Computed values

Crystal; Space group; Method; Result; experimental value
FeSbO4; Cmmm; r²SCAN+rVV10; atomic volume 11.0 A^3/atom; -
TaSbO4; Cmcm, orthorhombic; DFT (PBE); ΔEf -2.16 eV/atom; -
Ni7O8; C2/m; r²SCAN+U; "maximum atomic magnetic moment μ_max 1.66 μ_B; magnetization 0.00 T; ferromagnetic stabilization energy relative to the lowest competing magnetic order -51 meV per magnetic atom"; -
LiBe3AlO5; P6_3mc, hexagonal; HSE06 hybrid DFT; theoretical electronic band gap 9.13 eV; -
Ni2Be2Si; I4/mmm; r2SCAN meta-GGA; ΔEf -0.38 eV/atom; -
GdNi12B6; R-3m, rhombohedral; r2SCAN meta-GGA; "theoretical density 8.18 g/cc; signed distance to the hull of all other phases (positive above) -47 meV atom⁻¹; cohesive energy 5.50 eV/atom; total DOS at the Fermi energy 0.47 per eV per atom"; -
NaNbSi2O6; C2/c, monoclinic; r2SCAN meta-GGA; atomic volume 11.0 A^3/atom; -
Rb4Mg2FeCl11; Amm2; r²SCAN+U+rVV10; magnetic moment per atom 0.00 Bohr magnetons per atom; -
CrO(OH); Pmn2_1, orthorhombic; r²SCAN+U; "theoretical density 4.51 g/cc; signed distance to the hull of all other phases (positive above) -27 meV atom⁻¹"; CrO(OH) (bracewellite, Pnma): density = 4.286 g/cm³ (calculated from X-ray cell)
CsGdZnO3; Cmcm, orthorhombic; r2SCAN meta-GGA; "maximum atomic magnetic moment μ_max 6.86 μ_B; magnetization 0.00 T; ferromagnetic stabilization energy relative to the lowest competing magnetic order -3 meV per magnetic atom"; -
LiBC2O6; C2, monoclinic; r²SCAN+D4; "theoretical density 2.54 g/cc; signed distance to the hull of all other phases (positive above) 69 meV atom⁻¹"; -
CoMnSe2; I-42d; DFT (PBEsol); magnetic moment per atom 0.50 Bohr magnetons per atom; -